Simulation summary

Lu3InN4 (Cmmm) was studied in PET-MAD-S 1.6 (machine-learned potential), where its energy relative to the C2/m ordering with 42% unlike pairs equals 0.553 meV/atom.
ordered Hf₀.₇₅Zr₀.₂₅N (C2/m) (ordered C2/m structure with 46% unlike-atom pairs) was studied in PET-OMAD-S (machine-learned potential), where its energy relative to the C2/m ordering with 42% unlike pairs equals 3.391 meV/atom.
Within PW91, WTa₃C₄ (C2/c) (remark: doubtful: it includes the strain energy of another functional's geometry) is found to have an energy relative to the C2/m ordering with 42% unlike pairs of -1.122 meV/atom.
Within DFT (PBE), InY₃N₄ (Cmmm) is found to have an energy relative to the C2/m ordering with 42% unlike pairs of 1.067 meV/atom.
ordered Sc₀.₇₅In₀.₂₅N (Cmmm) was studied in RPBE (remark: doubtful: it includes the strain energy of another functional's geometry), where its energy relative to the C2/m ordering with 42% unlike pairs equals 2.770 meV/atom.